Simulation summary

According to r²SCAN, Li3AuGa2 in I41/amd, #141 has a states at the Fermi level per eV per atom of its element (Au 5d) of 0.092, a states at the Fermi level per eV per atom of its element (Ga 4s) of 0.045 and a states at the Fermi level per eV per atom of its element (Ga 4p) of 0.52. According to r²SCAN, Ta2CoAs in P21/m, #11 has a states at the Fermi level per eV per atom of its element (Ta 5d) of 0.48, a states at the Fermi level per eV per atom of its element (Co 3d) of 0.67, a states at the Fermi level per eV per atom of its element (As 4s) of 0.006 and a states at the Fermi level per eV per atom of its element (As 4p) of 0.070. According to r²SCAN, Hf4IrPt3 in Pmm2 has a states at the Fermi level per eV per atom of its element (Hf 5d) of 0.80, a states at the Fermi level per eV per atom of its element (Ir 5d) of 0.24 and a states at the Fermi level per eV per atom of its element (Pt 5d) of 0.12. At the r²SCAN level, MnFe2Co in I4/mmm, #139 shows a states at the Fermi level per eV per atom of its element (Mn 3d) of 0.35, a states at the Fermi level per eV per atom of its element (Fe 3d) of 0.48 and a states at the Fermi level per eV per atom of its element (Co 3d) of 0.44. At the r²SCAN level, Zr6PtGe2 in P-62m, #189 shows a states at the Fermi level per eV per atom of its element (Zr 4d) of 1.05, a states at the Fermi level per eV per atom of its element (Pt 5d) of 0.23, a states at the Fermi level per eV per atom of its element (Ge 4s) of 0.008 and a states at the Fermi level per eV per atom of its element (Ge 4p) of 0.14. According to r²SCAN, BaNiPdAs2 in I-4m2, #119 has a states at the Fermi level per eV per atom of its element (Ba 5d) of 0.54, a states at the Fermi level per eV per atom of its element (Ni 3d) of 1.00, a states at the Fermi level per eV per atom of its element (Pd 4d) of 0.42, a states at the Fermi level per eV per atom of its element (As 4s) of 0.031 and a states at the Fermi level per eV per atom of its element (As 4p) of 0.62. According to r²SCAN, MnRh3In2 in Cmmm, #65 has a states at the Fermi level per eV per atom of its element (Mn 3d) of 0.14, a states at the Fermi level per eV per atom of its element (Rh 4d) of 0.24, a states at the Fermi level per eV per atom of its element (In 5s) of 0.012 and a states at the Fermi level per eV per atom of its element (In 5p) of 0.11. According to r²SCAN, Zr3Co4As4 in Pm, #6 has a states at the Fermi level per eV per atom of its element (Zr 4d) of 0.38, a states at the Fermi level per eV per atom of its element (Co 3d) of 0.60, a states at the Fermi level per eV per atom of its element (As 4s) of 0.008 and a states at the Fermi level per eV per atom of its element (As 4p) of 0.079. At the r²SCAN level, Sr2Pd15Bi2 in R-3m, #166 shows a states at the Fermi level per eV per atom of its element (Sr 4d) of 0.19, a states at the Fermi level per eV per atom of its element (Pd 4d) of 1.05, a states at the Fermi level per eV per atom of its element (Bi 6s) of 0.042 and a states at the Fermi level per eV per atom of its element (Bi 6p) of 0.35. At the r²SCAN level, Hf3Cu4Si6 in I4/mmm, #139 shows a states at the Fermi level per eV per atom of its element (Hf 5d) of 0.40, a states at the Fermi level per eV per atom of its element (Cu 3d) of 0.064 and a states at the Fermi level per eV per atom of its element (Si 3p) of 0.16. According to r²SCAN, ScPdIn5 in P4/mmm has a states at the Fermi level per eV per atom of its element (Sc 3d) of 0.71, a states at the Fermi level per eV per atom of its element (Pd 4d) of 0.20, a states at the Fermi level per eV per atom of its element (In 5s) of 0.11 and a states at the Fermi level per eV per atom of its element (In 5p) of 0.22. At the r²SCAN level, Ru2AuGa3 in P4/mmm shows a states at the Fermi level per eV per atom of its element (Ru 4d) of 0.36, a states at the Fermi level per eV per atom of its element (Au 5d) of 0.083, a states at the Fermi level per eV per atom of its element (Ga 4s) of 0.069 and a states at the Fermi level per eV per atom of its element (Ga 4p) of 0.14. According to r²SCAN, YRhAl in Pnma, #62 has a states at the Fermi level per eV per atom of its element (Y 4d) of 0.52, a states at the Fermi level per eV per atom of its element (Rh 4d) of 0.28 and a states at the Fermi level per eV per atom of its element (Al 3p) of 0.42. At the r²SCAN level, Nb5GaSb2 in I4/mcm, #140 shows a states at the Fermi level per eV per atom of its element (Nb 4d) of 0.62, a states at the Fermi level per eV per atom of its element (Ga 4s) of 0.010, a states at the Fermi level per eV per atom of its element (Ga 4p) of 0.10, a states at the Fermi level per eV per atom of its element (Sb 5s) of 0.006 and a states at the Fermi level per eV per atom of its element (Sb 5p) of 0.078. According to r²SCAN, TaPd6Pt in I4/mmm has a states at the Fermi level per eV per atom of its element (Ta 5d) of 0.26, a states at the Fermi level per eV per atom of its element (Pd 4d) of 0.36 and a states at the Fermi level per eV per atom of its element (Pt 5d) of 0.22. According to r²SCAN, TaVSi4 in P2 has a states at the Fermi level per eV per atom of its element (Ta 5d) of 0.67, a states at the Fermi level per eV per atom of its element (V 3d) of 1.25 and a states at the Fermi level per eV per atom of its element (Si 3p) of 0.10. According to r²SCAN, YSc2Cu4Ge2Si2 in Immm, #71 has a states at the Fermi level per eV per atom of its element (Y 4d) of 0.32, a states at the Fermi level per eV per atom of its element (Sc 3d) of 0.33, a states at the Fermi level per eV per atom of its element (Cu 3d) of 0.074, a states at the Fermi level per eV per atom of its element (Ge 4s) of 0.004, a states at the Fermi level per eV per atom of its element (Ge 4p) of 0.072 and a states at the Fermi level per eV per atom of its element (Si 3p) of 0.22. According to r²SCAN, SrPtZnAl in R3m has a states at the Fermi level per eV per atom of its element (Sr 4d) of 0.38, a states at the Fermi level per eV per atom of its element (Pt 5d) of 0.15, a states at the Fermi level per eV per atom of its element (Zn 3d) of 0.008 and a states at the Fermi level per eV per atom of its element (Al 3p) of 0.45. At the r²SCAN level, Ce3Ni2Ga2 in Pbcm, #57 shows a states at the Fermi level per eV per atom of its element (Ce 5d) of 0.71, a states at the Fermi level per eV per atom of its element (Ce 4f) of 1.68, a states at the Fermi level per eV per atom of its element (Ni 3d) of 0.37, a states at the Fermi level per eV per atom of its element (Ga 4s) of 0.017 and a states at the Fermi level per eV per atom of its element (Ga 4p) of 0.38. According to r2SCAN+rVV10, ordered Zr0.5Ti0.5Se2 in P2/m, #10 has a states at the Fermi level per eV per atom of its element (Zr 4d) of 0.026, a states at the Fermi level per eV per atom of its element (Ti 3d) of 0.067 and a states at the Fermi level per eV per atom of its element (Se 4p) of 0.014. At the r2SCAN+rVV10 level, NiRhTe4 in P2/m, #10 shows a states at the Fermi level per eV per atom of its element (Ni 3d) of 0.24, a states at the Fermi level per eV per atom of its element (Rh 4d) of 0.18, a states at the Fermi level per eV per atom of its element (Te 5s) of 0.012 and a states at the Fermi level per eV per atom of its element (Te 5p) of 0.34. According to r2SCAN+U, SrY3Fe4O12 in Pm, #6 has a states at the Fermi level per eV per atom of its element (Sr 4d) of 0.009, a states at the Fermi level per eV per atom of its element (Y 4d) of 0.013, a states at the Fermi level per eV per atom of its element (Fe 3d) of 0.19 and a states at the Fermi level per eV per atom of its element (O 2p) of 0.16. At the r2SCAN+rVV10 level, Ba2Ni2Ga in R-3m, #166 shows a states at the Fermi level per eV per atom of its element (Ba 5d) of 0.77, a states at the Fermi level per eV per atom of its element (Ni 3d) of 0.60, a states at the Fermi level per eV per atom of its element (Ga 4s) of 0.036 and a states at the Fermi level per eV per atom of its element (Ga 4p) of 0.49. According to r²SCAN, Ti6In2C in Fm-3m has a states at the Fermi level per eV per atom of its element (Ti 3d) of 1.15, a states at the Fermi level per eV per atom of its element (In 5s) of 0.001, a states at the Fermi level per eV per atom of its element (In 5p) of 0.039 and a states at the Fermi level per eV per atom of its element (C 2p) of 0.017. At the r2SCAN+rVV10 level, MnPdSb6 in C2/m, #12 shows a states at the Fermi level per eV per atom of its element (Mn 3d) of 0.71, a states at the Fermi level per eV per atom of its element (Pd 4d) of 0.27, a states at the Fermi level per eV per atom of its element (Sb 5s) of 0.064 and a states at the Fermi level per eV per atom of its element (Sb 5p) of 0.32. According to r²SCAN, CoRu3Al4 in I4/mmm has a states at the Fermi level per eV per atom of its element (Co 3d) of 0.84, a states at the Fermi level per eV per atom of its element (Ru 4d) of 1.03 and a states at the Fermi level per eV per atom of its element (Al 3p) of 0.15. According to r²SCAN, CrRh2Zn in P4/mmm has a states at the Fermi level per eV per atom of its element (Cr 3d) of 0.73, a states at the Fermi level per eV per atom of its element (Rh 4d) of 0.65 and a states at the Fermi level per eV per atom of its element (Zn 3d) of 0.007. At the r²SCAN level, Zr2GaP in Cmcm, #63 shows a states at the Fermi level per eV per atom of its element (Zr 4d) of 0.63, a states at the Fermi level per eV per atom of its element (Ga 4s) of 0.006, a states at the Fermi level per eV per atom of its element (Ga 4p) of 0.14 and a states at the Fermi level per eV per atom of its element (P 3p) of 0.085. At the r²SCAN level, YIrGa6 in P4/mmm, #123 shows a states at the Fermi level per eV per atom of its element (Y 4d) of 0.39, a states at the Fermi level per eV per atom of its element (Ir 5d) of 0.30, a states at the Fermi level per eV per atom of its element (Ga 4s) of 0.040 and a states at the Fermi level per eV per atom of its element (Ga 4p) of 0.23. At the r²SCAN level, Co4InAs3 in Imm2, #44 shows a states at the Fermi level per eV per atom of its element (Co 3d) of 0.56, a states at the Fermi level per eV per atom of its element (In 5s) of 0.018, a states at the Fermi level per eV per atom of its element (In 5p) of 0.090, a states at the Fermi level per eV per atom of its element (As 4s) of 0.023 and a states at the Fermi level per eV per atom of its element (As 4p) of 0.13. According to r²SCAN, Sr2CuS3 in Immm has a states at the Fermi level per eV per atom of its element (Sr 4d) of 0.016, a states at the Fermi level per eV per atom of its element (Cu 3d) of 0.20 and a states at the Fermi level per eV per atom of its element (S 3p) of 0.13. At the r²SCAN level, Mg2Zn3Ga4 in Fmmm, #69 shows a states at the Fermi level per eV per atom of its element (Zn 3d) of 0.011, a states at the Fermi level per eV per atom of its element (Ga 4s) of 0.12 and a states at the Fermi level per eV per atom of its element (Ga 4p) of 0.31.